{"formula": "HfZrSe₄", "sg": "P2/m", "xc": "LDA", "remark": "doubtful: it includes the strain energy of another functional's geometry", "ΔH_mix relative to ZrSe₂ (R3̄m) and HfSe₂ (R3̄m) [meV per atom]": 0.396}
{"formula": "HfZr₃Se₈", "sg": "R3̄m", "xc": "HSE06+D3(BJ)", "ΔH_mix relative to ZrSe₂ (R3̄m) and HfSe₂ (R3̄m) [meV per atom]": 0.467}